DFT results

orthorhombic Al3RhS6 [Fdd2, No. 43] | r2SCAN+D4 | mass density 3.54 g/cc | energy relative to the most stable decomposition products 71 meV atom⁻¹
monoclinic (NH4)4KMgZn6In2F21 [C2, No. 5] | DD-r2SCANH with spin-orbit coupling | calculated Eg 6.60 eV
monoclinic Cs8Sn7PoI8O48 [C2, No. 5] | r2SCANh | calculated band gap with SOC 2.02 eV | mass density 4.82 g/cc | energy relative to the most stable decomposition products 85 meV atom⁻¹
ReOs3 [P63/mmc] | r²SCAN | magnetization M 0.00 μB/atom
rhombohedral CoNi2Ga3Ge [R-3m, No. 166] | r²SCAN | bulk modulus B0 141 GPa
monoclinic La2BC [C2/m, No. 12] | r²SCAN | mass density 5.16 g/cc | energy relative to the most stable decomposition products -40 meV atom⁻¹ | cohesive energy per atom 5.83 eV atom⁻¹ | DOS at the Fermi level 0.69 per eV per atom
orthorhombic Cu2GeSe3(100) [Imm2, No. 44] | r²SCAN | valence band maximum below the vacuum level 5.14 eV
hexagonal La2RuAl3 [P63/mmc, No. 194] | r²SCAN | modulus of rigidity 48 GPa | Young's modulus (Y) 120 GPa
triclinic Gd16VSi7O40 [P1, No. 1] | r²SCAN (remark: the magnetic order is undecided) | largest atom-resolved magnetic moment 6.87 μB | μ0M 0.01 T | energy of the lowest non-ferromagnetic order relative to the ferromagnetic state -2 meV per magnetic atom
ScFe3Si2 [P6/mmm], (20-21) surface | r²SCAN | work function φ 4.04 eV
hexagonal Sm2BiSb [P-6m2, No. 187], spin-paired calculation | r²SCAN | atomic volume 32.8 Å3/atom
HfC [P63/mmc] | r²SCAN | bulk modulus B0 243 GPa; vs observed: HfC (Fm-3m): bulk modulus 241 GPa (298 K)